Calculations on gaseous BH2(NMe2) (name: (dimethylamino)borane) with PBE0-D3(BJ)//ωB97X-D3(BJ) yield a vertical ionization energy of 9.50 eV.
Calculations on gaseous In(SiMe3)Cl2 (name: dichloro(trimethylsilyl)indium) with ωB97M-V//ωB97X-D3(BJ) (remark: not checked against measurements) yield a vertical ionization energy of 9.49 eV, an AIE of 8.68 eV, an E(neutral) − E(anion) with both at the neutral equilibrium geometry of 0.42 eV, an electron affinity (adiabatic) of 1.52 eV and a vertical detachment energy of the anion of 2.48 eV.
With CCSD(T)//ωB97X-D3(BJ), we obtain for gaseous PbBr (name: lead monobromide) (remark: not checked against measurements) a vertical ionization energy of 7.35 eV, an AIE of 7.30 eV, an E(neutral) − E(anion) with both at the neutral equilibrium geometry of 1.14 eV, an electron affinity (adiabatic) of 1.31 eV and a vertical detachment energy of the anion of 1.36 eV.
Calculations on gaseous ZnBr (name: zinc monobromide) with B2GP-PLYP-D3(BJ)//ωB97X-D3(BJ) (remark: not checked against measurements) yield a vertical ionization energy of 8.76 eV, an AIE of 8.67 eV, an E(neutral) − E(anion) with both at the neutral equilibrium geometry of 1.90 eV, an electron affinity (adiabatic) of 2.18 eV and a vertical detachment energy of the anion of 2.60 eV.
Calculations on gaseous RhI4 (name: rhodium tetraiodide) with CCSD(T)//ωB97X-D3(BJ) (remark: not checked against measurements) yield a vertical ionization energy of 8.49 eV.
With ωB97M-V//ωB97X-D3(BJ), we obtain for gaseous TiCpH (name: (cyclopentadienyl)hydridotitanium) (remark: not checked against measurements) a vertical ionization energy of 6.68 eV, an AIE of 6.61 eV and an E(neutral) − E(anion) with both at the neutral equilibrium geometry of 0.09 eV.
Calculations on gaseous HfCp2 (name: bis(cyclopentadienyl)hafnium) with PBE0-D3(BJ)//ωB97X-D3(BJ) (remark: not checked against measurements; a ground state's spin is unsure) yield a vertical ionization energy of 5.50 eV, an AIE of 5.31 eV and an E(neutral) − E(anion) with both at the neutral equilibrium geometry of 0.23 eV.
Calculations on gaseous Bi(NH2)3 (name: triamidobismuth) with CCSD(T)//ωB97X-D3(BJ) (remark: not checked against measurements) yield a vertical ionization energy of 8.49 eV and an AIE of 8.19 eV.